Q: What does GGA-PBEsol give for InSbSe₃ (space group R3m) (at 8 GPa)?
A: The near-Fermi-level density of states (DOS, window half-width ≈ 0.2 eV) is 0.368 states/eV per atom.

Q: What does r²SCAN give for InNiCo₂ (space group I4/mmm) (+2.4% equibiaxial strain in (001), other strain components zero)?
A: The near-Fermi-level density of states (DOS, window half-width ≈ 0.2 eV) is 0.727 states/eV per atom, the average Fermi velocity is 3.723 10⁵ m/s, the spin polarization around the Fermi energy is -54.29 % and the largest local magnetic moment (spin contribution) is 1.892 μB.

Q: What does r²SCAN give for ZrGeN2 (space group P4/mmm)?
A: The near-Fermi-level density of states (DOS, window half-width ≈ 0.2 eV) is 0.367 states/eV per atom and the average Fermi velocity is 7.009 10⁵ m/s.

Task: estimate the r²SCAN result for Cd₃Au₂Ni₃ (space group Pmmm) ([100]–[001] shear strain: +3.38%).
Answer: near-Fermi-level density of states (DOS, window half-width ≈ 0.2 eV) 0.394 states/eV per atom

Task: estimate the GGA-PBEsol result for Sn₂Rb₂O₅ (space group P4/mmm) (uniaxial strain ∥ [100]: -1.2%).
Answer: near-Fermi-level density of states (DOS, window half-width ≈ 0.2 eV) 0.120 states/eV per atom, E_strain -0.018 meV atom⁻¹ and uniaxial stress (+ tensile, − compressive) 0.005 GPa

Task: estimate the GGA-PBE result for BaTiSb2 (space group I4/mmm).
Answer: near-Fermi-level density of states (DOS, window half-width ≈ 0.2 eV) 0.928 states/eV per atom

Q: What does LDA give for WTaS₂Se₂ (space group P3m1) (+1.5% (0001) biaxial strain) (remark: doubtful: the average over energy may be far from the value at the Fermi level itself, and can even change the other way)?
A: The near-Fermi-level density of states (DOS, window half-width ≈ 0.2 eV) is 0.445 states/eV per atom.

Task: estimate the LDA result for PtSnSe₄ (space group P-3m1) (-0.5% (0001) biaxial strain).
Answer: near-Fermi-level density of states (DOS, window half-width ≈ 0.2 eV) 0.171 states/eV per atom

Task: estimate the LDA result for Rh₃Ru₇ (space group P-6m2).
Answer: near-Fermi-level density of states (DOS, window half-width ≈ 0.2 eV) 0.944 states/eV per atom

Task: estimate the GGA-PBEsol result for ZrTi₂SrO₆ (space group P4/mmm) (at 16 GPa).
Answer: near-Fermi-level density of states (DOS, window half-width ≈ 0.2 eV) 0.453 states/eV per atom and largest local magnetic moment (spin contribution) 0.000 μB

Task: estimate the WC result for Zn₃Mn (space group Pm-3m) (remark: not the ground state).
Answer: near-Fermi-level density of states (DOS, window half-width ≈ 0.2 eV) 0.545 states/eV per atom, average Fermi velocity 4.671 10⁵ m/s, spin polarization around the Fermi energy -10.59 % and largest local magnetic moment (spin contribution) 2.461 μB
Experiment gives Zn3Mn (α) an ordered moment of 2.5 μB (for Mn, neutron diffraction).

Q: What does r²SCAN give for CoCuSi2 (space group Pmc21) (+2% biaxial strain in the (001) plane, other dimensions held)?
A: The near-Fermi-level density of states (DOS, window half-width ≈ 0.2 eV) is 0.299 states/eV per atom.

Task: estimate the LDA (VWN) result for WNbTe₄ (space group P-6m2).
Answer: near-Fermi-level density of states (DOS, window half-width ≈ 0.2 eV) 0.579 states/eV per atom

Q: What does GGA-PBE give for WMoN2 (space group P3m1) (+1% uniaxial strain along [11-20], other dimensions held)?
A: The near-Fermi-level density of states (DOS, window half-width ≈ 0.2 eV) is 0.689 states/eV per atom, the E_strain is 1.200 meV atom⁻¹ and the uniaxial stress (+ tensile, − compressive) is 3.361 GPa.

Q: What does GGA-PBEsol give for ZrHf₂C₂N (space group P-3m1)?
A: The near-Fermi-level density of states (DOS, window half-width ≈ 0.2 eV) is 0.165 states/eV per atom, the ħω_p (directional average) is 5.294 eV, the ab-plane unscreened plasma frequency is 5.773 eV, the intraband plasma energy for polarisation parallel to the c axis is 4.173 eV, the direction-averaged ρλ is 15.67 10⁻¹⁶ Ω m² and the ab-plane ρ × λ is 13.20 10⁻¹⁶ Ω m².

Task: estimate the GGA-PBEsol result for Nb₂HfN₃ (space group I4/mmm) (+1% (110) biaxial strain).
Answer: near-Fermi-level density of states (DOS, window half-width ≈ 0.2 eV) 0.416 states/eV per atom, E_strain 4.194 meV atom⁻¹ and average in-plane stress (tensile positive) 6.350 GPa

Task: estimate the LDA result for TiZrHfSe₆ (space group R3) (remark: doubtful).
Answer: near-Fermi-level density of states (DOS, window half-width ≈ 0.2 eV) 0.177 states/eV per atom

Q: What does GGA-PBE give for Co₃Ir₃MoTa (space group Amm2) (+0.75% (010) biaxial strain)?
A: The near-Fermi-level density of states (DOS, window half-width ≈ 0.2 eV) is 0.729 states/eV per atom.

Q: What does GGA-PBE give for Co2RhPt (space group P3m1) (on the lattice of Ru2RhPt)?
A: The near-Fermi-level density of states (DOS, window half-width ≈ 0.2 eV) is 1.191 states/eV per atom, the spin polarization around the Fermi energy is -37.45 % and the largest local magnetic moment (spin contribution) is 2.049 μB.

Task: estimate the GGA-PBE result for WVCN (space group Pmm2).
Answer: near-Fermi-level density of states (DOS, window half-width ≈ 0.2 eV) 0.133 states/eV per atom

Task: estimate the PBE+D3(BJ) result for SnTaS₃Se (space group P3m1).
Answer: near-Fermi-level density of states (DOS, window half-width ≈ 0.2 eV) 0.351 states/eV per atom

Q: What does r²SCAN give for a sheet of Zr₂SSe₂Te (strained -1% along both in-plane axes) (remark: doubtful)?
A: The near-Fermi-level density of states (DOS, window half-width ≈ 0.2 eV) is 0.107 states/eV per atom.

Task: estimate the WC result for A15 Nb3Ge (space group Pm-3n).
Answer: near-Fermi-level density of states (DOS, window half-width ≈ 0.2 eV) 1.373 states/eV per atom

Q: What does TPSS give for tungsten phosphide (space group Fm-3m)?
A: The near-Fermi-level density of states (DOS, window half-width ≈ 0.2 eV) is 1.023 states/eV per atom and the average Fermi velocity is 5.559 10⁵ m/s.

Task: estimate the LDA result for Sc6NiTe2 (space group P-62m) (-1.6% uniaxial strain along [11-20]).
Answer: near-Fermi-level density of states (DOS, window half-width ≈ 0.2 eV) 1.169 states/eV per atom, E_strain -0.148 meV atom⁻¹ and uniaxial stress (+ tensile, − compressive) -1.078 GPa

Q: What does LDA give for ZrTiMo2Si4 (space group Pmm2) (+2% uniaxial strain along [001], other dimensions held)?
A: The near-Fermi-level density of states (DOS, window half-width ≈ 0.2 eV) is 0.639 states/eV per atom.

Q: What does LDA give for ZnIn2 (space group I4/mcm)?
A: The near-Fermi-level density of states (DOS, window half-width ≈ 0.2 eV) is 0.358 states/eV per atom.

Q: What does r²SCAN give for IrRuO₄ (space group Cmmm) (-2.25% (100) biaxial strain)?
A: The near-Fermi-level density of states (DOS, window half-width ≈ 0.2 eV) is 0.427 states/eV per atom and the average in-plane stress (tensile positive) is -17.55 GPa.

Q: What does rev-vdW-DF2 give for WReSe4 (space group P-6m2)?
A: The near-Fermi-level density of states (DOS, window half-width ≈ 0.2 eV) is 0.581 states/eV per atom, the spin polarization around the Fermi energy is 12.66 % and the largest local magnetic moment (spin contribution) is 0.362 μB.

Q: What does rSCAN give for L12 Ag3Au (space group Pm-3m)?
A: The near-Fermi-level density of states (DOS, window half-width ≈ 0.2 eV) is 0.247 states/eV per atom.

Task: estimate the PBE+D3(BJ) result for TiSSe (space group P-3m1) (-2% uniaxial strain along [1-100]).
Answer: near-Fermi-level density of states (DOS, window half-width ≈ 0.2 eV) 0.282 states/eV per atom, E_strain 3.243 meV atom⁻¹ and uniaxial stress (+ tensile, − compressive) -2.510 GPa

Task: estimate the r2SCAN+D3(BJ)+SOC result for W₂ZrN₃ (space group I4/mmm).
Answer: near-Fermi-level density of states (DOS, window half-width ≈ 0.2 eV) 0.481 states/eV per atom